Simulation summary

r2SCAN+U gives MgNi3O4 [I4/mmm] a D$_{calc}$ of 5.99 g cm⁻³ and a signed distance to the hull of all other phases (positive above) of -2 meV/atom.

r2SCAN+D4 gives Ge$_{2}$Si$_{3}$As [R$\bar{3}$m, No. 166] a D$_{calc}$ of 3.86 g cm⁻³ and a signed distance to the hull of all other phases (positive above) of 39 meV/atom.

r2SCAN predicts that AcHO [F-43m] has a D$_{calc}$ of 7.88 g cm⁻³, a signed distance to the hull of all other phases (positive above) of 13 meV/atom and a cohesive energy of 5.25 eV atom⁻¹.

r2SCAN gives TlBO2 [R-3c] a D$_{calc}$ of 6.56 g cm⁻³, a signed distance to the hull of all other phases (positive above) of 41 meV/atom and a cohesive energy of 5.42 eV atom⁻¹.

r2SCAN+rVV10 predicts that Mg$_{2}$RhSb [F$\bar{4}$3m, No. 216] has a D$_{calc}$ of 6.41 g cm⁻³, a signed distance to the hull of all other phases (positive above) of 277 meV/atom, a cohesive energy of 3.34 eV atom⁻¹ and a total density of states (TDOS) at E$_{F}$ of 0.20 per eV per atom.

r2SCAN gives Pd$_{3}$PtAl$_{4}$ [I4/mmm, No. 139] a D$_{calc}$ of 9.06 g cm⁻³, a signed distance to the hull of all other phases (positive above) of 53 meV/atom, a cohesive energy of 4.97 eV atom⁻¹ and a total density of states (TDOS) at E$_{F}$ of 0.30 per eV per atom.

r2SCAN predicts that YMgGe [P$\bar{6}$2m, No. 189] has a D$_{calc}$ of 4.66 g cm⁻³, a signed distance to the hull of all other phases (positive above) of 79 meV/atom, a cohesive energy of 3.91 eV atom⁻¹ and a total density of states (TDOS) at E$_{F}$ of 0.30 per eV per atom.

r2SCAN+U gives NiSiO$_{3}$ [C2/c, No. 15] a D$_{calc}$ of 4.17 g cm⁻³ and a signed distance to the hull of all other phases (positive above) of 22 meV/atom.

r2SCAN gives BeTiN$_{2}$ [Pna2$_{1}$, No. 33] a D$_{calc}$ of 3.64 g cm⁻³, a signed distance to the hull of all other phases (positive above) of 91 meV/atom and a cohesive energy of 5.92 eV atom⁻¹.

Experiment gives Ti4SiC3 (P63/mmc) a density of 4.59 g/cm³ (theoretical density from lattice parameters). r2SCAN gives Ti$_{4}$SiC$_{3}$ [R$\bar{3}$m, No. 166] a D$_{calc}$ of 4.60 g cm⁻³, a signed distance to the hull of all other phases (positive above) of 12 meV/atom, a cohesive energy of 6.71 eV atom⁻¹ and a total density of states (TDOS) at E$_{F}$ of 0.20 per eV per atom.

When ReO2 (Pbcn) is measured, the density is 11.61 g/cm³ (orthorhombic, from unit cell, X-ray). r2SCAN gives orthorhombic ReO$_{2}$ a D$_{calc}$ of 11.61 g cm⁻³, a signed distance to the hull of all other phases (positive above) of -75 meV/atom and a cohesive energy of 6.05 eV atom⁻¹.

r2SCAN gives Th3V4O16 [P21] a D$_{calc}$ of 6.18 g cm⁻³, a signed distance to the hull of all other phases (positive above) of 10 meV/atom and a cohesive energy of 6.74 eV atom⁻¹.